We ran r2SCAN on the (100) face of Ta2MoO6 (P4_2/mnm) and found that its E_surf is 1.46 J m⁻².